First-principles data

Na3Y(PO4)2 (space group C2/m, #12) by HSE06 => computed bandgap 6.70 eV